Calculated properties

Within r2SCAN meta-GGA, rhombohedral GeSi5C6 in R3 is found to have an E_f of -0.24 eV per atom.

Within PET-MAD-S 1.6 (machine-learned potential), tetragonal AgLaSr2F8 in I4/mmm is found to have an E_f of -3.82 eV per atom.

Within PET-OMAD-S (machine-learned potential), monoclinic Mo4W in C2/m is found to have an E_f of 0.00 eV per atom.

orthorhombic Sn2Ba3O7 in Cmmm was studied in MACE-MPA-0+D3(BJ) (machine-learned potential), where its E_f equals -2.46 eV per atom.

monoclinic SnHgCu2TeSe3 in Cm was studied in r²SCAN+SOC (remark: doubtful: it includes the strain energy of another functional's geometry), where its E_f equals -0.29 eV per atom.

orthorhombic TaCa3N3 in Cmcm was studied in DFT (PBEsol), where its E_f equals -1.16 eV per atom.

Within DFT-LDA, monoclinic Co3Ag3SeS5 in Cm (remark: doubtful: it includes the strain energy of another functional's geometry) is found to have an E_f of -0.39 eV per atom.

tetragonal PtGdInGe2 in I-4m2 was studied in DFT (PBEsol), where its E_f equals -0.53 eV per atom.

tetragonal InB3As2Sb2 in P-4m2 was studied in PET-MAD-S 1.6 (machine-learned potential), where its E_f equals 0.19 eV per atom.

Within HSE06 hybrid DFT, LaTaNbAu2 in I-4m2 is found to have an E_f of -0.08 eV per atom.

Within HSE06 hybrid DFT, rhombohedral MnGe4S2Se3 in R3m (remark: not the ground state) is found to have an E_f of -0.32 eV per atom.

orthorhombic PbSnMgTe3 in Imm2 was studied in PET-OMAD-S (machine-learned potential), where its E_f equals -0.48 eV per atom.

Within r²SCAN+rVV10, rhombohedral AlCdAsS in R3m (remark: doubtful: it includes the strain energy of another functional's geometry) is found to have an E_f of -0.75 eV per atom.

Within optB88-vdW, Y2PTe in R-3m is found to have an E_f of -1.67 eV per atom.

monoclinic SbInTe3 in P2_1/m was studied in PET-OMAD-S (machine-learned potential), where its E_f equals -0.18 eV per atom.

trigonal VSc3P4 in P3m1 was studied in DFT (PBEsol), where its E_f equals -1.27 eV per atom.

Within MACE-MPA-0 (machine-learned potential), hexagonal LuNaO2 in P6_3/mmc is found to have an E_f of -3.01 eV per atom.

monoclinic GaIn2Ag3O6 in C2/m was studied in LAK (remark: doubtful: it includes the strain energy of another functional's geometry), where its E_f equals -1.45 eV per atom.

cubic Zn3PbS4 in P-43m was studied in HSE06 hybrid DFT, where its E_f equals -0.70 eV per atom.

CuAlO2 in I-42d was studied in r²SCAN+D3(BJ)-ATM, where its E_f equals -2.09 eV per atom.

cubic IrHfLiGe in F-43m was studied in r2SCAN meta-GGA, where its E_f equals -0.84 eV per atom.

Within N12, tetragonal AgNi2Ge in P4/mmm (remark: doubtful: it relaxed to a cell whose proportions differ from the given one's by over 8%) is found to have an E_f of -0.13 eV per atom.

Within rVV10, monoclinic ZrCu2Sr2Se5 in C2/m (remark: doubtful: it includes the strain energy of another functional's geometry) is found to have an E_f of -1.25 eV per atom.

LaAl2SiSn in P3m1 was studied in N12, where its E_f equals -0.32 eV per atom.